DFT results

Formula; System; Method; Remark; Mean energy of the minority-spin C p level in the conduction band (above the valence band edge) [eV]; Bottom of the minority-spin C p level in the conduction band (above the valence band edge) [eV]; Top of the minority-spin C p level in the conduction band (above the valence band edge) [eV]; Filling of the minority-spin C p level in the conduction band [%]; Share on C of the minority-spin C p level in the conduction band [%]
carbon-doped c-BN (F-43m) (C on 1.56% of B sites, 1.3×10²¹ C atoms per cm³); periodic array of neutral dopants, at the undoped r2SCAN lattice, site symmetry 3m, no spin-orbit coupling; LAK on r²SCAN geometries; not checked against measurements; 5.62; 5.47; 5.76; 0.0; 38